Calculated properties

[r2SCAN+rVV10] OCH3-functionalized α-cristobalite SiO2(101) (4.9 groups nm⁻²), reaction MoCl5 → MoCl4* + Cl* (opening one of the surface's Si-O bonds), 1.63 nm² periodic slab model: Mo-O distance at the transition state (a bond that the reaction forms) = 2.12 Å, Cl-Si distance at the transition state (a bond that the reaction forms) = 2.17 Å, Mo-Cl distance at the transition state (a bond that the reaction breaks) = 2.70 Å, O-Si distance at the transition state (a bond that the reaction breaks) = 2.31 Å, lower bound on the transition state's imaginary frequency = 128 cm-1